{"formula": "ordered Ba0.5Ca0.5F", "sg": "R-3m, rhombohedral", "xc": "DFT (LDA)", "min. optical phonon freq. at Γ (imag. as negative) [cm^-1]": 108.5}
{"formula": "V4ZnCuC2", "sg": "P-6m2", "xc": "PET-MAD-S 1.6 (machine-learned potential)", "C44 [GPa]": 69.22, "VRH Poisson's ratio": 0.263, "longitudinal wave velocity of the polycrystalline aggregate [km/s]": 6.527, "v_t (polycrystal) [km/s]": 3.703, "Debye temperature from elastic constants [K]": 543.8}
{"formula": "Ga3AlP3As", "sg": "Amm2", "xc": "DFT-HSE06", "calculated band-gap energy [eV]": 2.1}
{"formula": "ordered Ta0.5Nb0.5N", "sg": "Pmm2, orthorhombic", "xc": "DFT-PBEsol", "incompressibility [GPa]": 350}
{"formula": "AlIn2Ti3", "sg": "P4/mmm, tetragonal", "xc": "DFT-PBEsol", "average volume per atom [Å^3/atom]": 18}
{"formula": "ordered Rb0.5K2.5P", "sg": "P3m1, trigonal", "case": "ε_biax = +0.75% in the (0001) plane", "xc": "DFT-HSE06", "remark": "without LO-TO splitting", "highest-frequency Γ mode without LO–TO splitting [cm^-1]": 174}
{"formula": "PtRu4Hf", "sg": "F-43m, cubic", "case": "with the lattice vectors of HfCo4Pt", "xc": "DFT-r2SCAN", "mean distance to the closest neighbouring atom [angstrom]": 2.517, "average of the 6 shortest interatomic distances from the Ru site [angstrom]": 2.393}
{"formula": "CrB-type ScSi", "xc": "DFT (LDA)", "remark": "without LO-TO splitting", "highest-frequency Γ mode without LO–TO splitting [cm^-1]": 401}
{"formula": "RhTa", "sg": "P4/mmm, tetragonal", "xc": "PET-MAD-S 1.6 (machine-learned potential)", "average volume per atom [Å^3/atom]": 16}
{"formula": "IrPt5", "sg": "C2/m", "xc": "BEEF-vdW", "average volume per atom [Å^3/atom]": 16}
{"formula": "In2AuPd5", "sg": "I4/mmm, tetragonal", "xc": "WC", "remark": "doubtful: the average over energy may be far from the value at the Fermi level itself, and can even change the other way", "density of electronic states g(E) within roughly 0.2 eV on either side of the Fermi level [states/eV per atom]": 0.509}
{"formula": "Sc2S", "sg": "P63/mmc, hexagonal", "xc": "DFT-r2SCAN", "(ρλ)_c [10⁻¹⁶ Ω m²]": 7.672}